Computed values

| Compound | Symmetry | Functional | Conduction-band effective mass [m₀] |
|---|---|---|---|
| LiCdBO3 | P-6 | DFT-r2SCAN | 0.50 |
| monoclinic Br3LiSr | C2/c | r2SCAN+rVV10 | 0.38 |
| Al3O3N | Pnma | DFT-r2SCAN | 0.39 |
| orthorhombic C6N9Nd | Cmcm | DFT-r2SCAN | 1.40 |
| rhombohedral ClFr2H | R-3m | r2SCAN+rVV10 | 0.47 |
| orthorhombic Ga2Te5 | Cmc21 | r2SCAN+rVV10 | 0.39 |
| KO4H4F | Pbca | DFT-r2SCAN | 3.20 |
| hexagonal BeLa3S7V | P63 | DFT-r2SCAN | 2.40 |
| orthorhombic CuPbTe3Y | Cmcm | r2SCAN+rVV10 | 0.42 |
| Tl2CoMnCl6 | P-1 | r2SCAN+U | 17.00 |
| triclinic C23H28NO3P | P1 | r2SCAN+rVV10 | 9.30 |
| monoclinic NiO8Ru2Sr | C2/m | r2SCAN+U | 4.10 |
| Y3Ag3HfTe8 | R-3m | r2SCAN+rVV10 | 0.57 |
| monoclinic BaBr8Ga2U | P2/m | r2SCAN+U | 20.00 |
| orthorhombic CdO6Pt3 | Cmmm | DFT-r2SCAN | 2.80 |
| trigonal Ba3CoO9Sb2 | P-3m1 | r2SCAN+U | 0.25 |
| Na4GaCr3O8 | R-3m | r2SCAN+U | 1.80 |
| RbLiNbF6 | P-31c | DFT-r2SCAN | 47.00 |
| Cs2NiH6 | Fm-3m | DFT-r2SCAN | 1.20 |
| trigonal CdF9Mn2Tl3 | P-3m1 | r2SCAN+U | 0.56 |
| triclinic C6H18Mn2O16 | P-1 | r2SCAN+U+rVV10 | 11.00 |
| triclinic C8H10Cd2N4O10S | P-1 | r2SCAN+rVV10 | 7.20 |
| triclinic C18H16S2 | P-1 | r2SCAN+rVV10 | 4.40 |
| tetragonal CmPoBr | P4/nmm | r2SCAN+rVV10 | 0.37 |